Calculated properties

| formula | case | theory | remark | onset of the O K-edge absorption (where the cross-section reaches 0.25 Mb) [eV] | centroid of the O K-edge absorption (over 528 to 548 eV) [eV] | peak energy of the O K-edge absorption (the only peak) [eV] |
|---|---|---|---|---|---|---|
| amorphous InGaZnO4 of low density (4.75 g/cm³) | O atom (neighbours Ga at 1.81 Å (which has 4 O), In at 2.04 Å (4 O), Zn at 2.40 Å (5 O); 3.43 Å from the defect) at an O vacancy (charge 0; the missing O was bonded to 1 In and 2 Zn; nearest metals In at 2.0 Å, Zn at 2.2 Å, Zn at 2.6 Å, Ga at 3.1 Å and Ga at 3.3 Å), 1 eV broadening, energy scale calibrated to ZnO's measured peak | LAK with a full core hole on r²SCAN geometries | such values missed their lab check; a learned potential made the glass; includes a lasting rearrangement of the glass | 530.70 | 538.01 | 534.9 |